{"formula": "nickel disilicide", "sg": "Fm3̄m", "case": "self-supporting film (orientation (111), thickness 0.62 nm), slab of 6 atomic layers cleaved to leave Si 0.78 Å above the underlying Ni plane on each face, upper face carrying an ordered array of 8 H adatoms per nm²", "xc": "DFT-r2SCAN", "remark": "magnetic here, unlike the bulk, perhaps spuriously", "relaxed interlayer distance between layers 1 and 2 from the top [angstrom]": 0.843, "relaxed interlayer distance between layers 2 and 3 from the top [angstrom]": 0.508, "relaxed interlayer distance between layers 3 and 4 from the top [angstrom]": 1.768}
{"formula": "ruthenium aluminide", "sg": "Pm3̄m", "case": "self-supporting film (orientation (110), thickness 1.9 nm), 9 atomic layers thick, top surface covered by an ordered fluorine overlayer at 7.9 atoms nm⁻²", "xc": "DFT-r2SCAN", "relaxed interlayer distance between layers 1 and 2 from the top [angstrom]": 2.076, "relaxed interlayer distance between layers 2 and 3 from the top [angstrom]": 2.099, "relaxed interlayer distance between layers 3 and 4 from the top [angstrom]": 2.117}
{"formula": "PtAl", "sg": "P2₁3", "case": "self-supporting film (orientation (100), thickness 0.98 nm), 8 atomic layers thick, both Al/Pt surface layers 0.92 Å above the subsurface Al/Pt layer as cut", "xc": "DFT-r2SCAN", "relaxed interlayer distance between layers 1 and 2 from the top [angstrom]": 0.723, "relaxed interlayer distance between layers 2 and 3 from the top [angstrom]": 1.633, "relaxed interlayer distance between layers 3 and 4 from the top [angstrom]": 0.838}
{"formula": "tungsten carbide", "sg": "P6̄m2", "case": "self-supporting film (orientation (101̄0), thickness 1.26 nm), thickness: 10 atomic layers, surfaces: nonequivalent, top termination: C", "xc": "DFT-r2SCAN", "remark": "magnetic here, unlike the bulk, perhaps spuriously", "relaxed interlayer distance between layers 1 and 2 from the top [angstrom]": 0.621, "relaxed interlayer distance between layers 2 and 3 from the top [angstrom]": 1.709, "relaxed interlayer distance between layers 3 and 4 from the top [angstrom]": 0.834}
{"formula": "IrAl", "sg": "Pm-3m", "case": "free-standing 0.64 nm thick (110) film, 3 atomic layers, with 7.9 H atoms/nm² adsorbed in an ordered layer on the top face", "xc": "DFT-r2SCAN", "relaxed interlayer distance between layers 1 and 2 from the top [angstrom]": 2.129, "relaxed interlayer distance between layers 2 and 3 from the top [angstrom]": 2.118}
{"formula": "W", "sg": "Im-3m", "case": "free-standing 1.75 nm thick (100) film, 11 atomic layers", "xc": "DFT-r2SCAN", "relaxed interlayer distance between layers 1 and 2 from the top [angstrom]": 1.395, "relaxed interlayer distance between layers 2 and 3 from the top [angstrom]": 1.634, "relaxed interlayer distance between layers 3 and 4 from the top [angstrom]": 1.561}
{"formula": "iridium monosilicide", "sg": "Pnma", "case": "self-supporting film (orientation (100), thickness 0.55 nm), 6 atomic layers thick, Si surface and Ir subsurface layers on each side, 1.00 Å apart before relaxation", "xc": "DFT-r2SCAN", "relaxed interlayer distance between layers 1 and 2 from the top [angstrom]": 0.916, "relaxed interlayer distance between layers 2 and 3 from the top [angstrom]": 1.059, "relaxed interlayer distance between layers 3 and 4 from the top [angstrom]": 0.726}
{"formula": "CuAl2", "sg": "I4/mcm", "case": "free-standing 3 nm thick (101) film, 48 atomic layers, both faces Al-terminated and cut 0.34 Å above the next Cu layer", "xc": "DFT-r2SCAN", "relaxed interlayer distance between layers 1 and 2 from the top [angstrom]": 0.255, "relaxed interlayer distance between layers 2 and 3 from the top [angstrom]": 0.400, "relaxed interlayer distance between layers 3 and 4 from the top [angstrom]": 1.152}
{"formula": "iridium", "sg": "Fm3̄m", "case": "self-supporting film (orientation (111), thickness 1.78 nm), 8 atomic layers thick, top surface covered by an ordered fluorine overlayer at 7.8 atoms nm⁻²", "xc": "DFT-r2SCAN", "relaxed interlayer distance between layers 1 and 2 from the top [angstrom]": 2.163, "relaxed interlayer distance between layers 2 and 3 from the top [angstrom]": 2.223, "relaxed interlayer distance between layers 3 and 4 from the top [angstrom]": 2.231}
{"formula": "rhodium metal", "sg": "Fm3̄m", "case": "self-supporting film (orientation (111), thickness 0.44 nm), 2 ML thick", "xc": "DFT-r2SCAN", "remark": "the relaxation wasn't fully converged; magnetic here, unlike the bulk, perhaps spuriously", "relaxed interlayer distance between layers 1 and 2 from the top [angstrom]": 2.130}
{"formula": "Os", "sg": "P63/mmc", "case": "free-standing 0.47 nm thick (10-10) film, 4 atomic layers, both faces Os-terminated and cut 0.79 Å above the next layer", "xc": "DFT-r2SCAN", "relaxed interlayer distance between layers 1 and 2 from the top [angstrom]": 0.582, "relaxed interlayer distance between layers 2 and 3 from the top [angstrom]": 1.639, "relaxed interlayer distance between layers 3 and 4 from the top [angstrom]": 0.582}
{"formula": "gold", "sg": "Fm3̄m", "case": "self-supporting film (orientation (111), thickness 0.71 nm), 3 ML thick", "xc": "DFT-r2SCAN", "relaxed interlayer distance between layers 1 and 2 from the top [angstrom]": 2.399, "relaxed interlayer distance between layers 2 and 3 from the top [angstrom]": 2.399}